r²SCAN predicts that MgCdTe2 (space group Cm, no. 8) (Cm order with 54% unlike pairs) has a calculated band gap of 1.96 eV. r²SCAN gives Pb3CdSe4 (space group I4/mmm, no. 139) (I4/mmm order) a calculated band gap of 0.00 eV. SevenNet-0 (machine-learned potential) predicts that NaDySSe (space group R3m, no. 160) has a shear modulus (Hill average) of 22.34 GPa, a Young's modulus (Hill average) of 56.72 GPa, an elastic constant C11 of 87.24 GPa, an elastic constant C12 of 29.26 GPa, an elastic constant C13 of 22.25 GPa and an elastic constant C33 of 56.90 GPa. HSE06 gives Zn2In2As2SeS (space group Pm) a calculated band gap of 0.97 eV. r²SCAN gives C16H10ZnN4O2 (space group P-1, no. 2) a calculated smallest direct gap of 2.756 eV. LDA gives Mo2RhPt (space group Cmmm, no. 65) a volume of 14.4 Å³/atom. BLYP predicts that Tl2O6BrCl (space group R3m, no. 160) has a shear modulus (Hill average) of 5.98 GPa, a Young's modulus (Hill average) of 15.52 GPa, an elastic constant C11 of 32.08 GPa, an elastic constant C12 of 14.76 GPa and an elastic constant C13 of 9.35 GPa. r²SCAN gives Al4GaN4As (space group I-4m2) (+1.5% uniaxial strain along [001]) a density of states within about 0.2 eV of the Fermi level of 0.103 states/eV per atom, an energy relative to the unstrained cell of 1.227 meV/atom and a uniaxial stress, positive in tension of 2.092 GPa. PBEsol+SOC gives CrGa (space group Pm-3m, no. 221) (+1.6% uniaxial strain along [111]) a net magnetic moment of 0.00 μB/atom. PBEsol gives Zn5CrNi2O8 (space group P4/mmm, no. 123) a bulk modulus of 185 GPa. HSE06 gives Al5GaN5As (space group P1) (-1.2% biaxial strain in the (001) plane) a lattice constant a of 4.554 Å, a lattice constant b of 5.525 Å, a lattice constant c of 6.534 Å, a density of 4.048 g/cm³, a mean distance to the nearest neighbour of 1.932 Å and a shortest distance from N to its first shell of neighbours of 1.878 Å. r²SCAN gives MoCl3 (space group Pm-3m, no. 221) a lattice constant a of 4.775 Å, a density of 3.086 g/cm³ and a mean distance to the nearest neighbour of 2.387 Å. As measured, MoCl3 (phase not stated) has a density of 3.714 g/cm³ (298 K). HSE06 predicts that MgAl2P2 (space group P63/mmc, no. 194) has a calculated band gap of 0.27 eV. PET-OMat-S (machine-learned potential) predicts that Ti2RuC (space group P63/mmc, no. 194) has a bulk modulus of 197 GPa. r2SCANh predicts that PbCu3InS4 (space group Ama2, no. 40) has a calculated band gap of 1.62 eV. LDA gives CdPo (space group F-43m) a formation energy of -0.09 eV/atom. HSE06 predicts that BeZnSi2P4 (space group Ama2, no. 40) has a calculated band gap of 0.49 eV. SOGGA11 predicts that SrRu2O6 (space group P-31m, no. 162) has a shear modulus (Hill average) of 32.78 GPa, a Young's modulus (Hill average) of 87.00 GPa, an elastic constant C11 of 193.9 GPa, an elastic constant C12 of 102.2 GPa, an elastic constant C13 of 36.74 GPa and an elastic constant C33 of 94.79 GPa. HSE06 gives HfZr2Ni4Ge4 (space group Immm) (-0.5% uniaxial strain along [100]) a calculated band gap of 0.00 eV. PBEsol+SOC gives AgP2VS6 (space group P2/c) a net magnetic moment of 0.20 μB/atom. PBEsol predicts that HfZr2Li3 (space group I4/mmm, no. 139) has a volume of 18.2 Å³/atom. HSE06 gives RbVS2 (space group R-3m, no. 166) a largest spin moment on one atom of 1.905 μB. LDA+U gives PbCrF6 (space group R-3m, no. 166) a largest spin moment on one atom of 1.968 μB. rev-vdW-DF2 predicts that MnOsSe2 (space group P-4m2, no. 115) has a net magnetic moment of 0.52 μB/atom.